Calculations on the (001) Ruddlesden-Popper Ba3Zr2S7 surface in I4/mmm, #139 with r2SCAN+rVV10 yield an ionisation energy of 4.64 eV.

Calculations on the (100) Ag3SnTe3 surface in P2_1/c, #14 with r2SCAN meta-GGA yield an ionisation energy of 5.37 eV.

Calculations on the (0001) SrZrTeO6 surface in P312, #149 with r2SCAN meta-GGA yield an ionisation energy of 5.23 eV.

Calculations on the (001) surface of Ca3Fe4V6O24 in P-1 with r2SCAN+U yield an ionisation energy of 6.94 eV.